Computed values

| Compound | Case | Theory | Remark | Result |
|---|---|---|---|---|
| V_O+NH near the interface of amorphous Al2O3 on amorphous InGaZnO4 | 0.4 Å into the a-Al2O3 from interface 2 | TASK | one site in one model; a metastable level in HSE06; the passivant doesn't stay bonded at the defect; includes a wider rearrangement of the stack; an unsure charge correction; the same calculation in HSE06 missed its lab check | E(+5/+4) − E_V, with E_V of amorphous InGaZnO4 1.31 eV |
| the aqueous cleavage of the Si-C bond of SiF3-C2H5 (a cluster model of a low-k film, as made or after a plasma) by water | 3 further explicit waters, in pure water, an alternative to the lowest path found, associative path | ωB97M-V/C-PCM//B3LYP-D4 | this method missed its lab check | Gibbs energy of activation at 25 °C taken as the largest increase from the reactants or any preceding minimum 155.1 kJ/mol |